Q: What does PBE give for Ca6N2SbAs in Fm-3m (-2.4% biaxial strain in the (110) plane)?
A: The strain energy per atom is 12.32 meV atom⁻¹ and the mean biaxial stress (tension positive) is -3.732 GPa.

Q: What does PBE give for SnSiGeAs4 in P2 (-1.5% biaxial strain in the (001) plane, other dimensions held)?
A: The strain energy per atom is 3.889 meV atom⁻¹ and the mean biaxial stress (tension positive) is -1.723 GPa.

Task: estimate the GFN1-xTB (tight binding) result for SnGe in Imm2 (+3.6% uniaxial strain along [010], other dimensions held).
Answer: strain energy per atom 10.69 meV atom⁻¹ and uniaxial normal stress (compression negative) 3.283 GPa

Task: estimate the LDA result for tetragonal TiPbO3 in P4mm (-1.5% biaxial strain in the (001) plane).
Answer: strain energy per atom 2.923 meV atom⁻¹ and mean biaxial stress (tension positive) -2.237 GPa

Q: What does PBEsol give for Al2PAs in R3m (-2.4% biaxial strain in the (0001) plane)?
A: The strain energy per atom is 13.96 meV atom⁻¹ and the mean biaxial stress (tension positive) is -4.417 GPa.

Task: estimate the PBE result for Ga2CuInO4 in P-6m2 (+1.6% biaxial strain in the (10-10) plane, other dimensions held).
Answer: strain energy per atom 6.717 meV atom⁻¹ and mean biaxial stress (tension positive) 5.136 GPa

Task: estimate the PET-OMAD-S (machine-learned potential) result for SnSb in P4/mmm (+1.5% uniaxial strain along [110]).
Answer: strain energy per atom 0.853 meV atom⁻¹ and uniaxial normal stress (compression negative) 0.640 GPa

Task: estimate the PET-OMAD-S+D3(BJ) (machine-learned potential) result for HfSSe in C2/m (+1.5% shear strain between [010] and [001]).
Answer: strain energy per atom 0.753 meV atom⁻¹ and stress in shear 0.751 GPa

Task: estimate the PET-OMat-S (machine-learned potential) result for a sheet of Hf3ZrSe4Te4 (+3% biaxial strain in its plane).
Answer: strain energy per atom 15.45 meV atom⁻¹ and average in-plane stress (tensile positive) 1.844 N/m

Task: estimate the LDA result for TaAs in I4_1md (-0.75% biaxial strain in the (001) plane).
Answer: strain energy per atom 2.296 meV atom⁻¹ and mean biaxial stress (tension positive) -2.616 GPa

Task: estimate the PBEsol result for Zn2CdS2Te in P3m1 (-1% biaxial strain in the (11-20) plane).
Answer: strain energy per atom 1.683 meV atom⁻¹ and mean biaxial stress (tension positive) -1.016 GPa

Q: What does MACE-MPA-0 (machine-learned potential) give for spinel Rh2MgO4 (+1% biaxial strain in the (111) plane)?
A: The strain energy per atom is 1.481 meV atom⁻¹ and the mean biaxial stress (tension positive) is 2.057 GPa.

Q: What does SevenNet-l3i5+D3(BJ) (machine-learned potential) give for InScAl2N4 in P2/m (+2.4% uniaxial strain along [001], other dimensions held)?
A: The strain energy per atom is 7.577 meV atom⁻¹ and the uniaxial normal stress (compression negative) is 9.904 GPa.

Q: What does PBE give for Al3In3Au2Co2 in Pm (-2.4% biaxial strain in the (001) plane)?
A: The strain energy per atom is 9.813 meV atom⁻¹ and the mean biaxial stress (tension positive) is -3.479 GPa.

Task: estimate the PET-OMAD-S (machine-learned potential) result for Al3Ga2InN6 in Cm (-0.5% uniaxial strain along [001]).
Answer: strain energy per atom 0.277 meV atom⁻¹ and uniaxial normal stress (compression negative) -1.505 GPa

Task: estimate the MEAM (force field) result for Ni2FeMn in Pmmm (-1% biaxial strain in the (001) plane).
Answer: strain energy per atom 2.195 meV atom⁻¹ and mean biaxial stress (tension positive) -3.063 GPa

Task: estimate the PBE result for RbBr in Pm-3m (+4.5% shear strain between [001] and [110]).
Answer: strain energy per atom 1.186 meV atom⁻¹ and stress in shear 0.229 GPa

Q: What does PBEsol give for MgCuP in Pnma (+3% shear strain between [100] and [001])?
A: The strain energy per atom is 2.390 meV atom⁻¹ and the stress in shear is 1.762 GPa.

Q: What does WC give for an isolated sheet of WS2 (-1% biaxial strain in its plane)?
A: The strain energy per atom is 3.428 meV atom⁻¹ and the average in-plane stress (tensile positive) is -1.911 N/m.

Task: estimate the PET-MAD-S 1.6 (machine-learned potential) result for SrLaGaO4 in I4mm (-1.5% biaxial strain in the (100) plane).
Answer: strain energy per atom 5.331 meV atom⁻¹ and mean biaxial stress (tension positive) -4.392 GPa

Task: estimate the PBEsol result for CdZnS2 in P3m1 (+2% uniaxial strain along [0001]).
Answer: strain energy per atom 2.528 meV atom⁻¹ and uniaxial normal stress (compression negative) 1.991 GPa

Task: estimate the EAM (force field) result for AlCuTi2 in Cmmm (+3.6% uniaxial strain along [100], other dimensions held).
Answer: strain energy per atom 9.158 meV atom⁻¹ and uniaxial normal stress (compression negative) 4.626 GPa

Task: estimate the PBEsol result for Zn2MgCd3O6 in P31m (+1% uniaxial strain along [11-20]).
Answer: strain energy per atom 0.321 meV atom⁻¹ and uniaxial normal stress (compression negative) 0.762 GPa

Task: estimate the Stillinger-Weber (force field) result for Hg5S3Se2 in R3m (-1% biaxial strain in the (0001) plane).
Answer: strain energy per atom 1.692 meV atom⁻¹ and mean biaxial stress (tension positive) -1.035 GPa